{"compound": "BaCuMnTe3", "space_group": "P2_1/m", "method": "HSE06 hybrid DFT", "highest spin moment of any atom [μB]": 4.236}
{"compound": "C10H7Sb3", "space_group": "P-1", "method": "rVV10", "volume [Å³/atom]": 14.9}
{"compound": "Pb3Hg2ZnTe6", "space_group": "Cm", "method": "DFT (PBEsol)", "volume [Å³/atom]": 33.5}
{"compound": "AuCuO", "space_group": "P21/m", "system": "+1% biaxial strain in the (100) plane", "method": "DFT (PBEsol)", "volume [Å³/atom]": 14.8}
{"compound": "La3In4Ge2", "space_group": "C2/m", "system": "+1.5% (001) biaxial strain", "method": "r2SCAN meta-GGA", "a-axis length [angstrom]": 12.44, "b-axis length [angstrom]": 4.607, "lattice parameter c [angstrom]": 9.126, "density ρ [g cm⁻³]": 6.582, "average nearest-neighbor distance ⟨d_NN⟩ [angstrom]": 2.884, "min. In–1NN distance [angstrom]": 2.714}
{"compound": "LaGaWO6", "space_group": "P312", "method": "DFT (PBEsol)", "ΔE_f [eV atom⁻¹]": -2.57}
{"compound": "ordered Sr2.5Ca0.5Cd2", "space_group": "P4/mmm", "method": "PET-OMat-S (machine-learned potential)", "volume [Å³/atom]": 36.7}
{"compound": "K2PdCu2Cl8", "space_group": "C2/m", "method": "DFT (PBEsol)", "density ρ [g cm⁻³]": 3.179, "average nearest-neighbor distance ⟨d_NN⟩ [angstrom]": 2.346, "a-axis length [angstrom]": 10.73, "b-axis length [angstrom]": 7.036, "lattice parameter c [angstrom]": 8.515, "lattice parameter β (conventional cell) [°]": 104.6}